When PrPtPdAl (P63mc) is calculated with r2SCAN+SOC, the N(E) within ~0.2 eV of EF is 0.546 states/eV per atom, the maximum spin magnetic moment on a single atom is 1.942 μB and the max. abs. orbital moment on a single atom is 0.398 μB.
In the lab, Sr3As2 (phase not stated) shows a formation enthalpy of -147.3 kcal/mol, or -1.278 eV/atom (298 K). We ran r2SCAN meta-GGA on orthorhombic strontium arsenide (Fdd2, No. 43) and found that its formation energy per atom is -1.3 eV/atom.